Computed values

Crystal  Space group  System  Functional  Result
HfMo2N  #65  keeping the HfTi2N lattice  r2SCAN  avg. NN distance r_NN 2.155 Å; average nearest-neighbor distance at the 2-coordinate Mo site 2.107 Å
Mg3ZnSi2O8  #166  keeping the Mg3ZnGe2O8 lattice  r2SCAN  avg. NN distance r_NN 1.811 Å; average nearest-neighbor distance at the 4-coordinate Si site 1.685 Å
Zr2Co2FeNi  #12  keeping the Zr2Co2NiPd lattice  r2SCAN  avg. NN distance r_NN 2.600 Å; average nearest-neighbor distance at the 6-coordinate Fe site 2.508 Å
GaNbO4  I-4m2  on the lattice of AlNbO4  HSE06  avg. NN distance r_NN 1.934 Å; average nearest-neighbor distance at the 6-coordinate Ga site 1.959 Å
RuPt  #123  shear strain of +5.4% between the [100] and [001] directions  r2SCAN  avg. NN distance r_NN 2.684 Å; minimum distance from Pt to its nearest neighbors 2.684 Å; longest Pt bond length in the first coordination shell 2.788 Å
InGa4P4Sb  #160  shear strain of +4.5% between the [11-20] and [1-100] directions  r2SCAN  avg. NN distance r_NN 2.390 Å; minimum distance from Ga to its nearest neighbors 2.345 Å; longest Ga bond length in the first coordination shell 2.558 Å
AlBN2  R3m  +3% biaxial strain in the (0001) plane, other dimensions held  PBEsol  avg. NN distance r_NN 1.665 Å; minimum distance from B to its nearest neighbors 1.523 Å; longest B bond length in the first coordination shell 1.523 Å
InGaS3  P21/m  on the lattice of InGaSe3  rVV10  avg. NN distance r_NN 2.426 Å; average nearest-neighbor distance at the 3-coordinate S site 2.550 Å
Rb2InBiI6  #148  (11-20) plane strained biaxially by -3.6%, remaining dimensions unchanged  PBEsol  avg. NN distance r_NN 3.160 Å; minimum distance from Rb to its nearest neighbors 3.592 Å; longest Rb bond length in the first coordination shell 4.096 Å
WRu3Cu2  #123  keeping the WPt3Cu2 lattice  r2SCAN  avg. NN distance r_NN 2.663 Å; average nearest-neighbor distance at the 12-coordinate Ru site 2.713 Å
PtPdCd  #12  keeping the PtPdIn lattice  r2SCAN  avg. NN distance r_NN 2.803 Å; average nearest-neighbor distance at the 12-coordinate Cd site 2.877 Å
Pt2B  #194  shear strain of +3.38% between the [0001] and [11-20] directions  r2SCAN  avg. NN distance r_NN 2.170 Å; minimum distance from Pt to its nearest neighbors 2.170 Å; longest Pt bond length in the first coordination shell 2.200 Å
CdAgCl3  #162  keeping the MgAgCl3 lattice  r2SCAN  avg. NN distance r_NN 2.491 Å; average nearest-neighbor distance at the 6-coordinate Cd site 2.606 Å
YGaAl2N4  #111  keeping the InGaAl2N4 lattice  PBEsol  avg. NN distance r_NN 1.940 Å; average nearest-neighbor distance at the 4-coordinate Y site 2.145 Å
HfZr2GeO8  #10  keeping the HfTi2GeO8 lattice  HSE06  avg. NN distance r_NN 1.940 Å; average nearest-neighbor distance at the 6-coordinate Zr site 2.027 Å
LiIrSe2  #164  keeping the LiIrS2 lattice  r2SCAN  avg. NN distance r_NN 2.488 Å; average nearest-neighbor distance at the 6-coordinate Se site 2.516 Å